Calculated properties

| compound | space group | system | method | remark | result | expt. |
|---|---|---|---|---|---|---|
| zinc blende SiGe | - | - | HSE06@PBE | - | calculated direct gap Eg,dir 2.042 eV | - |
| HfRu2N3 | P-3m1 | - | PET-OMat-S (machine-learned potential) | - | volume 10.3 Å^3/atom | - |
| AlLuSc₂O₆ | P6̄m2, hexagonal | -1.5% uniaxial strain along [0001] | PBEsol | - | me* 0.60 m_e | - |
| W₂O₃Se₃ | Cmm2, orthorhombic | at 4 GPa | r2SCAN | - | volume 21.5 Å^3/atom | - |
| SnCd₂S₂Te | Imm2, orthorhombic | - | PET-OMat-S (machine-learned potential) | - | formation energy from the elements -0.38 eV atom⁻¹ | - |
| K2MgPbO4 | F-43m | - | PBE | - | volume 23.6 Å^3/atom | - |
| tetragonal BaTiO3 | P4mm | +5.4% shear strain between [110] and [001] | PBEsol | doubtful: the cells may differ in a second way, such as a distortion that only some of them made, so their differences needn't come from the stated change | mean distance to the closest neighbouring atom 2.045 Å; shortest Ti nearest-neighbour distance 1.842 Å; longest Ti bond length in the first coordination shell 2.234 Å | - |
| B₂SbP | P4̄m2, tetragonal | - | PBEsol | - | compression modulus 132 GPa | - |
| tetragonal SnK₂Cl₆ | - | +3% uniaxial strain along [001], other dimensions held | PBE0@PBE | - | calculated direct gap Eg,dir 4.940 eV | - |
| Mo₄ZrTi | F4̄3m, cubic | at 10 GPa | BLYP | - | density of electronic states g(E) within roughly 0.2 eV on either side of the Fermi level 0.594 states/eV per atom | - |
| ScN | P6₃/mmc, hexagonal | - | LDA | - | D_calc 3.821 g/cm³; mean distance to the closest neighbouring atom 2.114 Å; unit-cell parameter a 3.661 Å; c 4.416 Å; mean bond length between the Sc site and its 4 nearest neighbours 2.137 Å | ScN (cubic, Fm-3m): density 4.21 g/cm³ (theoretical (fully dense) density) |
| CsCl-type MnV | - | +5.4% shear strain between [001] and [110] | PBEsol | doubtful | density of electronic states g(E) within roughly 0.2 eV on either side of the Fermi level 0.364 states/eV per atom | - |